Crystal, Space group, System, Theory, Remark, Result
AlF3 in its bulk form, R-3c, "etch reaction AlF3(s) + H(Me2amd)(g) → AlF2(Me2amd)(g) + HF(g) (Me2amd = N,N'-dimethylacetamidinate)", HSE06-D3(BJ)//r²SCAN+rVV10, only r2SCAN+rVV10 has a lab check's verdict, energy of the overall reaction per atom removed 2.66 eV
substitutional Mo at the Si site 0.6 Å below the Co/Si-terminated CoSi(100) surface, -, -, r²SCAN+rVV10 on rescaled rev-vdW-DF2 geometries, the same calculation in rev-vdW-DF2 missed its lab check on pure metals; the slab may have a lower magnetic state; the clean slab may be magnetic, "substitutional formation energy E_form (Mo supplied by solid molybdenum, Si removed to solid silicon) 1.73 eV"
orthorhombic F3Y, -, tin-for-yttrium substitution, DD-RSH-CAM, the carriers may be the host's own; a charge may not be stable; this method missed its lab check on levels, "ZPL (h⁺ capture at q = -2) 11.36 eV; reorganisation energy λ for hole capture by a centre of charge -2 1.94 eV; mean phonon energy of the q → q + 1 hole-capture transition with q = -2 40 meV; Huang–Rhys factor S (lower bound, hole capture, q = -2) 48.8; classical energy barrier for hole capture by multiphonon emission at charge -2 11.42 eV; emission peak energy for radiative hole capture in charge state -2 9.42 eV"
reaction Ir(EtCp)(cod)* → Ir(cyclo[C(CHCH3)CHCHCHCH])(cod)* + H* on Ir(111) precovered with 5.6 NH per nm², -, "1.61 nm² cell, cod: 1,5-cyclooctadiene", rev-vdW-DF2, this method missed its lab check on clean surfaces' barriers; the layer has a lower arrangement that the search missed; the layer rearranges into a lower form than its reference; the search may have missed a lower arrangement of the layer, "forward barrier Ea,fwd, referenced to the adsorbed reactant 1.52 eV; transition-state energy relative to the gas-phase reactant 0.39 eV"
single Ru adatom on Mo(110) with 0.25 ML Bi substituted into the top layer, -, -, RPBE, "not checked against measurements; the adatom is metastable, as it's lower once it enters or rearranges the surface; it may sink or react before it hops; the adatom is partly embedded, or the surface buckles under it; the added element's arrangement is assumed", "hopping diffusion barrier E_hop along the lowest-barrier direction 1.162 eV; Ea (exchange mechanism, adatom with surface atom) 0.174 eV"
the gas-phase reaction GeMeF3 → GeF3 + Me, -, -, PBE0-D3(BJ), -, "Ge-C bond length to the leaving ligand in the reactant 1.904 Å; total Wiberg-Mayer bond order to the dissociating ligand 0.91; relaxed force constant of the bond that breaks 294 N/m; Q_Bader(L), L = leaving ligand, reactant geometry -0.24 e; unrelaxed electronic dissociation energy 395 kJ mol⁻¹"
SiSiSi* → Si2* + Si* on Ru(0001), -, -, r²SCAN+rVV10//rev-vdW-DF2, the same calculation in rev-vdW-DF2 missed its lab check; an adsorbate's atoms are at most weakly bonded to each other, "forward barrier Ea,fwd, referenced to the adsorbed reactant 0.12 eV"
cubic Ta, Im-3m, "freestanding 1.82 nm thick membrane with (100) surface orientation, made, 11-atomic-layer film with current flowing along [001] at 300 K", PBEsol + non-self-consistent spin-orbit coupling on rescaled r²SCAN geometries, not checked against measurements, ballistic Landauer conductance per unit width at μ − EF = -0.2 eV 33.6 G₀/nm; ballistic Landauer conductance per unit width at μ − EF = -0.1 eV 32.9 G₀/nm; ballistic Landauer conductance per unit width at μ − EF = +0.1 eV 24.5 G₀/nm; ballistic Landauer conductance per unit width at μ − EF = +0.2 eV 22.3 G₀/nm
clean GaAs(110) slab, -, "Cl atom (in Cl3Hf; bonded to Hf; one of 3 alike) of the adsorbed product of the step HfCl4 → HfCl3* + Cl*, coverage = 0.74/nm2", HSE06 ΔSCF on r²SCAN+rVV10 geometries, not checked against measurements; the product may have lower forms, Cl 2p3/2 core-level shift (CLS) from the line of Cl bound to Hf in gas-phase HfCl4 -1.36 eV
4H-CSi, -, "ruthenium-for-carbon substitution, polytype 4H, quasicubic carbon site, 1×10^20 charge-neutral defects per cm³, mean over all directions", r²SCAN + T-matrix and Boltzmann transport, this method missed its lab check, κ_lat at 300 K with boundary scattering (L = 20 nm) 24.4 W/(m·K); κ_lat at 300 K with boundary scattering (L = 100 nm) 52.4 W/(m·K); κ_lat at 300 K with boundary scattering (L = 1000 nm) 89.1 W/(m·K)
"freestanding (0001)-oriented film of wurtzite GaN (P63mc, 3 cation layers thick)", -, "2×2 slab model with a 35 Å² cross section, F⁻/H⁺ added to the positive/negative side, 3 per side", r²SCAN on r²SCAN+rVV10 geometries, not checked against measurements, "γ_surf (mean of both faces, relative to the crystal and free HF at 0 K) 0.10 J/m²; total energy minus the energies of bulk wurtzite (B4, P63mc) and isolated HF at 0 K 36.4 meV per cation"
a-In2O3, -, "O atom (of a hydroxyl; neighbours In at 2.19 Å (which has 5 O), In at 2.25 Å (5 O), In at 2.54 Å (6 O); H at 0.978 Å; 0.98 Å from the defect) at interstitial H (charge +1; as a hydroxyl; nearest metals In at 2.6 Å, In at 2.6 Å, In at 2.6 Å, In at 3.1 Å and In at 3.5 Å), broadening = 1 eV, energy calibrated to expt. ZnO peak", r²SCAN with half a core hole, not checked against measurements; a learned potential made the glass, O K-edge absorption intensity at the top of peak 1 of 3 (as a cross section) 1.28 Mb; σ_abs at O K-edge peak 2 of 3 0.95 Mb; photoabsorption cross-section σ at the 3rd of 3 O K-edge peaks 0.94 Mb
decomposition of adsorbed CCC to adsorbed C2 and adsorbed atomic carbon on Al/Co-terminated CoAl(110), -, -, optB88-vdW//rev-vdW-DF2, not checked against measurements; the program warned about an electronic state, ΔE_rxn (species adsorbed separately) 0.05 eV
W2C, P-31m, "dissolved Ti, rich limits set by the pure elements or spontaneous vacancies, ignoring other compounds", r2SCAN, this method missed its lab check, "equilibrium Ea for W-vacancy-assisted diffusion from the ground-state site, W-rich 4.44 eV; activation energy for W-vacancy-mediated diffusion at equilibrium under C-rich conditions, referenced to the most stable site 4.40 eV"
a-In–Ga–Zn–O with cation ratio In:Ga:Zn = 1:2:1, -, "O atom (neighbours Ga at 1.88 Å (which has 4 O), Zn at 1.92 Å (4 O), Zn at 1.95 Å (4 O)), pristine structure from quench run 4, 1 eV line broadening, absolute energy scale set by the measured peak of ZnO", r²SCAN with a full core hole, not checked against measurements; a learned potential made the glass, O K-edge absorption intensity at the top of peak 1 of 2 (as a cross section) 1.21 Mb; σ_abs at O K-edge peak 2 of 2 0.63 Mb
Al2O3, -, "Al recoil, corundum-type, 6-fold O coordination, 190-atom cell, T = 0 K, single 39.1 eV recoil event, launched ~3° off one of its bond axes toward the bonded atom, 3° from the vector to a bonded neighbor and 115° from [0001], aimed to pass 0.1 Å from the O atom 1.9 Å ahead", HSE06 on r²SCAN geometries, not checked against measurements, stored energy of the relaxed damage 11.25 eV
w-AlN, -, "arsenic-for-nitrogen substitution, defect density 1e20 cm-3, +2 charge state, 2 unpaired spins, 300 K, BTE-RTA, electron-phonon scattering not included", r²SCAN + T-matrix and Boltzmann transport, "this method missed its lab check on dopants that give free carriers; the defect's scattering is probably a little low; leaves out scattering by the defect's spin or reorientation; rough, as its electronic state depends on the k-points", 50% accumulation frequency of the lattice thermal conductivity 6.1 THz; cutoff phonon mean free path for 50% accumulation of κ_lat 46 nm
gaseous CFClBrI⁺, -, "doublet, cation of: bromochlorofluoroiodomethane", ωB97X-D3(BJ), -, q_Hirshfeld(C) 0.09 e; q_Hirshfeld(F) -0.01 e; q_Hirshfeld(Cl) 0.13 e; q_Hirshfeld(Br) 0.28 e; q_Hirshfeld(I) 0.52 e; integrated spin density on the C atom (Hirshfeld partitioning) 0.02
F-43m SiGe containing 2.2×10²⁰ cm⁻³ of In_Ge defects (0.926% of Ge sites), -, "ordered alloy, periodically repeated neutral dopants, lattice constants fixed at the undoped r2SCAN values, no SOC", r2SCAN, not checked against measurements, CBM-referenced L-valley energy of the dopant-free host 0.421 eV; conduction valley shift (EL − Ec)_doped − (EL − Ec)_undoped 0.003 eV
"cleavage of hydrogen from surface-bound Ti(C2H5)Cl3, with Ti(C2H4)Cl3 and H both staying adsorbed, on Al3Ti(110) terminated by aluminum", -, -, rev-vdW-DF2, this method missed its lab check; the program warned about an electronic state; further bonds break past the saddle, "forward barrier Ea,fwd, referenced to the adsorbed reactant 0.91 eV"
Cl-terminated Si(100)-(2×1) (one Cl per dimer atom), -, "one impact of a neutral 50 eV Ar atom, incident at 75° from the normal, on a line that passes 0.97 Å from Cl 1.9 Å above the top and 0.70 Å from Cl 1.9 Å above the top, slab at 0 K, depths below the host's highest atom, negative above it", r²SCAN molecular dynamics, "one trajectory, not a mean", depth of the impinging particle after 25.9 fs of simulation time -4.29 Å; depth of the impinging particle after 30.1 fs of simulation time -4.13 Å; depth of the impinging particle after 51.5 fs of simulation time -3.68 Å; depth of the impinging particle after 56.9 fs of simulation time -3.66 Å; depth of the impinging particle after 69.5 fs of simulation time -3.98 Å; depth of the impinging particle after 96.2 fs of simulation time -4.95 Å
clean (0001) surface of β-Si3N4, -, "surface Si atom (bonded to 3 N, and to Cl of the adsorbate; 0.3 Å below the adsorbate-free surface's top heavy atom) beside intact adsorbed SiMe3Cl, coverage = 0.67/nm2", r²SCAN ΔSCF on r²SCAN+rVV10 geometries, "its lab check passed, but had no case like this; the surface is metastable, as it has a lower form; at best metastable, as a reacted form is lower", "Si 2p3/2 XPS binding energy referred to the vacuum level of the surface before adsorption and calibrated to a single measured peak 107.24 eV; XPS chemical shift of Si 2p3/2 from the substrate component 0.43 eV; Si 2p3/2 CLS in the initial-state approximation, relative to the substrate peak 0.49 eV; core-hole screening contribution to the Si 2p3/2 BE shift relative to the substrate signal -0.06 eV"
polar Pca2₁ phase of Hf0.25Zr0.75O2 with 3.12 cat.% Sr and compensating vacancies on 1.56% of O sites, -, "fully relaxed, single Zr24Hf7SrO63 SQS", r2SCAN, not checked against measurements, ε∞ (mean) 4.90
elementary step BH3* → BH2* + H* on Cl-covered Rh(111) with 4.0 preadsorbed Cl atoms per nm², -, lateral cell area: 1.01 nm², rev-vdW-DF2, this method missed its lab check on clean surfaces' barriers; any barrier to entering the layer is left out, transition-state energy relative to the gas-phase reactant -2.25 eV
N2H4(a) → 2 NH2(a) over the Hf/N-terminated HfN(100) facet, -, -, harmonic transition-state theory on rev-vdW-DF2, this method missed its lab check on barriers; the program warned about an electronic state, "200 °C forward rate constant, log10(k/s⁻¹) 11.6; 300 °C forward rate constant, log10(k/s⁻¹) 12.0; 400 °C forward rate constant, log10(k/s⁻¹) 12.2; log10 of the backward rate constant in site⁻¹ s⁻¹ at 300 °C and unit coverages -12.8; log10 of the probability of reaction per surface impingement from the gas at 300 °C 0.0"
an adlayer of PF3 on Ni/Si-terminated NiSi(010) (axes b < a < c), -, 1.16 nm² cell, harmonic free energies on rev-vdW-DF2, "not checked against measurements; rough, and ignores reactions", "equilibrium adsorbate coverage at 200 °C, p(PF3) = 10 Pa 0.0 per nm²; equilibrium adsorbate coverage at 300 °C, p(PF3) = 10 Pa 0.0 per nm²; equilibrium adsorbate coverage at 400 °C, p(PF3) = 10 Pa 0.0 per nm²"
the reaction Ti(N(CH3)2)2(NH2)(Cp)* + H* → Ti(N(CH3)2)(NH2)(Cp)* + HN(CH3)2* on N/Ti-terminated TiN(100), -, -, optB88-vdW//rev-vdW-DF2, this method puts whole depositions too far uphill, ΔE_rxn (species adsorbed separately) -1.08 eV
free pair of neutral nitrogen and neon atoms, -, "lowest electronic state found, interaction energy divided by the bare nuclear Coulomb repulsion", scalar-relativistic r²SCAN, not checked against measurements, V(r)/[Z₁Z₂e²/(4πε₀r)] at a separation of 0.7 Å 0.0426; V(r)/[Z₁Z₂e²/(4πε₀r)] at a separation of 0.8 Å 0.0287; V(r)/[Z₁Z₂e²/(4πε₀r)] at a separation of 0.9 Å 0.0200; V(r)/[Z₁Z₂e²/(4πε₀r)] at a separation of 1 Å 0.0146; V(r)/[Z₁Z₂e²/(4πε₀r)] at a separation of 1.1 Å 0.0111; V(r)/[Z₁Z₂e²/(4πε₀r)] at a separation of 1.2 Å 0.00896
gas-phase ion-pair dissociation e⁻ + PH2F → PHF⁺ + H⁻ + e⁻, -, -, PBE0-D3(BJ)//ωB97X-D3(BJ), not checked against measurements, thermochemical threshold at 0 K 12.12 eV
fourth transition state in the aqueous cleavage of the Si-Ge bond of SiF3-GeH3 (a cluster model of SiGe) by HF2⁻, -, "3 further explicit waters, etchant at 1 mol/L, associative path; at this point: 2 H transfers", B3LYP-D4/C-PCM, -, Si–Ge(leaving group) distance 4.606 Å; unsigned wavenumber of the imaginary mode 547 cm⁻¹
the gas-phase dissociative electron attachment e⁻ + MoCp2F → MoCp2 + F⁻, -, -, ωB97M-V//ωB97X-D3(BJ), not checked against measurements, thermochemical threshold at 0 K 1.15 eV
"180° polarization domain wall on the (010) plane of orthorhombic Hf0.5Zr0.5O2 (space group No. 29, Pca2_1)", -, "with the tetragonal pattern reversed and the polar layers in register, which is locally Pbca, cations ordered in planes that alternate along c, at -1% biaxial strain across the polar axis", r2SCAN, not checked against measurements, "EDW -40.4 mJ/m²; barrier for rigid one-step wall motion, O staying in its cation tetrahedron 485.9 mJ/m²; polarization discontinuity across the wall, O retained in its cation tetrahedron 110.7 μC/cm²"